Computed values

With DFT (r2SCAN), we obtain for Cs2PdSb2 (space group #15) a lattice constant a of 7.675 angstrom, a b lattice parameter of 15.25 angstrom and a cell parameter along the c axis of 6.846 angstrom. Calculations on hafnium-site niobium (NbHf) in ScHfPt4Al2 (space group #187) (substituted fraction x = 1/4) with DFT-PBEsol (remark: doubtful) yield a substitution energy E_sub of 1.40 eV. With r2SCAN+SOC, we obtain for the (110) surface of RuPdAs (space group F-43m) (6.1 Å film) (remark: doubtful: it includes the strain energy of another functional's geometry) a surface energy per unit area of 1.48 J/m2. Calculations on Zr2NbVO8F2 (space group Cm) with MS2 (remark: doubtful: it includes the strain energy of another functional's geometry) yield a mixing energy relative to ZrVO4F and ZrNbO4F in the C2/m structure of 15.24 meV per atom.